First-principles data

- trigonal MoP4TaW2 (P3m1, #156): PET-OMAD-S (machine-learned potential) G_VRH 118.2 GPa, E_VRH 301.7 GPa, elastic stiffness c11 305.2 GPa, elastic stiffness c12 132.5 GPa, elastic stiffness c13 192.7 GPa, elastic stiffness c33 444.3 GPa
- orthorhombic Cu2NiSn (Amm2, #38): PET-OMat-S (machine-learned potential) G_VRH 47.02 GPa, E_VRH 125.4 GPa, νH 0.334, polycrystalline longitudinal sound velocity 4.543 km s⁻¹, isotropic aggregate VS 2.269 km s⁻¹, θD from the mean sound velocity 315.7 K
- rhombohedral CaHfLa2O6 (R3, #146): r²SCAN G_VRH 59.33 GPa, E_VRH 151.9 GPa, elastic stiffness c11 244.7 GPa, elastic stiffness c12 118.2 GPa, elastic stiffness c13 65.99 GPa
- Nb2TaMo3 (P4mm): PET-OMat-S (machine-learned potential) G_VRH 66.07 GPa, E_VRH 179.7 GPa, elastic stiffness c11 348.1 GPa, elastic stiffness c12 151.4 GPa, elastic stiffness c13 150.4 GPa, elastic stiffness c33 324.0 GPa